Calculated properties

compound, symmetry, case, functional, remark, CBM effective mass [m_e], experiment
Zr2As3PS12, Pm, -, PBE, -, 0.84, -
TiZn2GeO6, R3, -, mBJ, -, 1.67, -
ZnSnO2, P4mm, -, rev-vdW-DF2, -, 0.34, -
AlGa4InSb6, R3, -, r2SCAN+D4, doubtful: the gap is so narrow that the bands may be inverted, 0.04, -
Pb2HfBa3O9, Amm2, -, PBEsol, doubtful: the gap is so narrow that the bands may be inverted, 0.15, -
gallium tantalate (GaTaO4), I41/amd, -, PBE, -, 1.58, -
Ga5InAs6, P3m1, -, r²SCAN, -, 0.04, -
aluminum niobate (AlNbO4), P-4m2, pressurized to 2 GPa, mBJ, doubtful, 0.92, -
Sr3Zr2SnO9, P4/mmm, on the lattice of Sr3Ti2SnO9, r²SCAN, -, 0.50, -
Ga2CS, R3m, -2% uniaxial deformation along [0001], MS2, -, 0.32, -
cesium thallium trichloride (CsTlCl3), Fm-3m, -, LDA, doubtful: the gap is so narrow that the bands may be inverted, 0.19, -
zinc-blende aluminum antimonide, -, -3% biaxial strain parallel to (001), r2SCAN+rVV10, -, 0.30, unstrained AlSb (F-43m): electron mass 0.39 m_e (300 K)